First-principles data

compound	space group	case	method	remark	result
Mo	Im-3m	Si_Mo–F_Mo pair (with F off-center), 108-site supercell, pair separation 4.64 Å, lattice-site separation 4.46 Å, 1 common host neighbor, F coordinated by 5 Mo	r2SCAN	this method missed its lab check on indium's pairs in Cu and Ag; may include binding to the vacancy beside F; may not be converged with the k-mesh	pair binding energy (positive when binding is favorable) -0.039 eV
Cu	Fm-3m	Co-S pair (Co on Cu's site and S on Cu's site), 108-site supercell	PBEsol on rescaled r2SCAN geometries	the same calculation in r2SCAN missed its lab check on indium's pairs in Cu and Ag	binding energy (most stable structure identified, positive for attraction and negative for repulsion) 0.190 eV
Ir	Fm-3m	substitutional-interstitial Mn-H pair (Mn on the Ir site), 108-site supercell, pair separation 1.76 Å, 3 common host neighbors, H coordinated by 3 Ir	r2SCAN	not checked against measurements	pair binding energy (positive when binding is favorable) 0.116 eV
elemental ruthenium (Ru)	P63/mmc	defect pair of silicon and off-center fluorine, each replacing one ruthenium atom,, separated by 3.64 Å, their lattice sites by 4.27 Å, 3 host atoms adjacent to both, 3 Ru around F, 96-site supercell	RPBE on rescaled r2SCAN geometries	the same calculation in r2SCAN missed its lab check on indium's pairs in Cu and Ag; may include binding to the vacancy beside F; the interaction reaches far, so further shells and periodic images may matter	pair binding energy (positive when binding is favorable) -0.137 eV